hexagonal BaN₆ (barium azide) (P6₃/m, No. 176) by DFT (PBEsol) => density 2.19 g/cm³, states at Fermi level 0.90 per eV per atom; vs lab value: BaN6 (P21/m): density 3.22 g/cm³
monoclinic NaSbS₂ (sodium antimony disulfide) (P2/c, No. 13) by DFT (r2SCAN) => density 3.64 g/cm³, energy above competing phases 56 meV/atom, cohesive energy 3.13 eV/atom; vs lab value: NaSbS2 (β, NaCl type, high-temperature modification, Fm-3m): density 3.6 g/cm³ (X-ray density)
tetragonal RbPb₄CuTe₅ (I4̄, No. 82) by DFT (r2SCAN) => density 7.07 g/cm³, energy above competing phases 40 meV/atom, cohesive energy 2.99 eV/atom
trigonal Li₂Pt₃Cd₇ (P3̄m1, No. 164) by DFT (r2SCAN) => density 10.90 g/cm³, energy above competing phases 30 meV/atom, cohesive energy 2.70 eV/atom, states at Fermi level 0.28 per eV per atom